First-principles data

gas-phase reaction [Ga(OSiMe3)3]2 → 2 Ga(OSiMe3)3 by a collision-limit estimate on ωB97M(2)//PBE0-D3(BJ) (remark: not checked against measurements) → log10 of an upper bound on the high-pressure rate constant in s⁻¹ (200 °C) -3.9, log10 of an upper bound on the high-pressure rate constant in s⁻¹ (300 °C) 0.6, log10 of an upper bound on the high-pressure rate constant in s⁻¹ (400 °C) 3.8
gas-phase protolysis RhCp(CO)2 + HCOOH → Rh(HCOO)(CO)2 + CpH by PBE0-D3(BJ)//ωB97X-D3(BJ) (remark: the same calculation in ωB97M-V missed its lab check on transition metals' reaction enthalpies) → reaction enthalpy at 298 K 72.9 kJ/mol
low-density amorphous InGaZnO4 (4.75 g/cm³), 24 In atoms, defect-free, quenched sample 4 by DFT (r2SCAN) (remark: not checked against measurements; a learned potential made the glass) → mean initial-state In 1s binding-energy shift (of the 4 bonded to 4 O, relative to the mean of all) 0.07 eV, mean initial-state In 1s binding-energy shift (of the 19 bonded to 5 O, relative to the mean of all) -0.04 eV
breakup of the free negative ion SeOF2⁻ into SeF2⁻ and O fragments by ωB97M-V//ωB97X-D3(BJ) (remark: not checked against measurements) → dissociation energy at 0 K 4.31 eV
amorphous 2:1:3 indium-gallium-zinc oxide, O atom (bonded to 2 In and 1 Ga; 2.83 Å from the defect) at an O vacancy holding two H (charge +2; as one H on metal and a hydroxyl; the missing O was bonded to 1 In and 3 Zn; nearest metals Zn at 1.7 Å, Zn at 2.2 Å, Zn at 2.2 Å, In at 2.5 Å and Zn at 3.0 Å) by DFT (r2SCAN) (remark: not checked against measurements; a learned potential made the glass; without the cell's charged background, about 0.2 eV higher per unit of positive charge; with the core hole its sign may differ) → initial-state O 1s binding-energy shift (relative to its element's mean in the defect-free film) 0.19 eV, initial-state O 1s binding-energy shift (relative to the same atom without the defect) 0.13 eV
loss of one H atom from adsorbed CHNH to the Ru(0001) surface, leaving HCN* and H* by optB88-vdW//rev-vdW-DF2 (remark: the same calculation in rev-vdW-DF2 missed its lab check) → activation barrier from the adsorbed reactant 1.30 eV
surface decomposition of SiBr2Cl2* to SiBrCl2* + Br* on the Si termination of NbSi2(10-12) by rev-vdW-DF2 (remark: this method missed its lab check) → activation barrier from the adsorbed reactant 0.30 eV, energy of the transition state relative to the gas-phase reactant -0.17 eV
the gas-phase dissociative ionization e⁻ + SiF3(OSiH3) → SiF3⁺ + SiH3O + 2 e⁻ by CCSD(T)//ωB97X-D3(BJ) (remark: not checked against measurements) → thermochemical threshold energy at 0 K 15.38 eV
gaseous Y(EtCp), name: (ethylcyclopentadienyl)yttrium by binary-encounter-Bethe (BEB) theory on Hartree-Fock orbitals with an ωB97M-V threshold (remark: not checked against measurements; Hartree-Fock's electronic state may differ from DFT's; a ground state's spin is unsure) → peak total electron-impact ionization cross section 21.8 Å², electron energy at the peak of the ionization cross section 64 eV
amorphous 5:1:6 indium-gallium-zinc oxide, In atom (bonded to 6 O; to 5 O without the defect; 3.68 Å from the defect) at an O vacancy holding one H (charge -1; as H on metal; the missing O was bonded to 2 In and 2 Zn; nearest metals Zn at 2.0 Å, Zn at 2.1 Å, In at 2.1 Å, In at 2.3 Å and In at 3.7 Å) by HSE06 on r²SCAN geometries (remark: such values missed their lab check, which had only other elements; a learned potential made the glass; metals trap two of the electrons, and in HSE06 such forms are almost never as stable as charge +1; includes a lasting rearrangement of the glass) → quadrupole coupling C_Q of ¹¹⁵In -316 MHz
beta-Si3N4 (P6_3/m, hexagonal), Ge-O pair (Ge_Si–O_i), charge 0, atom: N with 1 O at 1.51 Å, 2 Si at 1.77 to 1.83 Å and 1 Ge at 1.88 Å, 1.5 Å from the defect by DFT (r2SCAN) → Bader charge of N (ground state) -1.40 e, change in the Bader charge of N (from the perfect crystal) 0.93 e
aqueous cleavage of the Si-H bond of Si(SiH3)(CH3)(OH)-H (a cluster model of silicon with carbon) by OH⁻, 3 further explicit waters, etchant at 1 mol/L, associative path by DLPNO-CCSD(T)/CBS//B3LYP-D4 plus ωB97M-V/SMD solvation (remark: this method missed its lab check) → Gibbs energy barrier at 25 °C (largest rise from the reactants or any minimum reached first) 66.1 kJ/mol, log10 of the Eyring rate per bond in s⁻¹ (25 °C, 1 mol/L of etchant) 1.2
single Rh adatom on the bare W termination of WC(0001) by r²SCAN+rVV10 (remark: this method missed its lab check on barriers) → hopping diffusion barrier in the easiest direction 0.666 eV
the gas-phase dissociation SiF(OH)3 → SiF(OH)2 + OH by r²SCAN-D4//ωB97X-D3(BJ) (remark: not checked against measurements) → bond dissociation energy at 0 K 5.63 eV
HfSb2 (P4/nmm, tetragonal), r2SCAN structure by r²SCAN + Boltzmann transport with a constant mean free path (remark: this method missed its lab check; may not be converged; so anisotropic that a polycrystal's value can lie far from the mean) → apparent carrier density from the size of the mean Hall coefficient at 295 K 1.84 ×10²² cm⁻³, Hall mobility at 295 K per nm of mean free path 1.79 cm²/(V s)
Rh(111) with 9.1 F/nm² on the terrace, etch step *RhF + *F → RhF2(g) (the Rh is an adatom, and takes F from the terrace), 0.99 nm² cell by RPBE//r²SCAN+rVV10 (remark: not checked against measurements; another form of the site takes a further ligand with no barrier; its electronic state is in doubt; r2SCAN+rVV10's magnetism here may be an artefact) → reaction energy (to the adsorbed products, before desorption) -0.79 eV, reaction energy (to the adsorbed product in its lowest form found) -1.01 eV